formula & symmetry & system & theory & remark & average electron effective mass [m_0] \\
\hline
Co2SbAsSe2 & P21, #4 & - & LDA & doubtful & 2.33 \\
ZrSn2SeS5 & - & ultrathin sheet & r²SCAN & - & 0.69 \\
Al3P2As & P3m1, #156 & - & LDA & - & 0.32 \\
InGaSe2 & P3m1 & sheet, 2 layers & LDA & - & 0.13 \\
Li4AgCl3Br2 & Immm, #71 & - & PBEsol & - & 0.48 \\
ZrSiC2 & R3m, #160 & - & LDA & - & 0.48 \\
Pb2SO5 & C2/m, #12 & - & PBE & - & 0.59 \\
Ca2Pt3O8 (calcium platinum oxide) & R-3m, #166 & - & WC & - & 1.55 \\
Tl3AsSeS2 & Cm, #8 & - & r²SCAN & - & 0.74 \\
K3NaTe2O8 & P-3m1 & - & PBEsol & - & 0.54 \\
3R-WS2 & R3m & sheet, 1 layer & PBE+D3(BJ) & - & 0.31 \\
Cs5Rb6NaO12 (cesium rubidium sodium oxide) & Pmm2, #25 & - & PBEsol & - & 0.83 \\
TeSe8 & P1, #1 & - & PBE & - & 0.22 \\
Pb4GeSeTe4 & R3m, #160 & - & PBE & doubtful & 0.13 \\
PbSi5C6 & Cm & - & rSCAN & doubtful & 0.31 \\
Al5In3O12 & P1 & - & PBE & - & 0.29 \\
Pb9Cd3SeS5Te6 & Cm, #8 & - & PBEsol & doubtful & 0.18 \\
Sc3In2GaN6 (scandium indium gallium nitride) & R3, #146 & - & PBE & - & 0.20 \\
Al2AsPO8 & I-4, #82 & - & PBEsol & - & 0.69 \\
GeO & P4/nmm, #129 & - & GLLB-SC & - & 0.32 \\
Al2CS & P3m1, #156 & - & PBE & - & 0.38 \\
In4Al2P3As3 & Cm, #8 & - & PBEsol & - & 0.06 \\
MgCdZn3Se5 (magnesium cadmium zinc selenide) & Imm2, #44 & - & BLYP & - & 0.11 \\
TlAgAl2F8 & I4/mmm & - & r²SCAN & - & 1.47 \\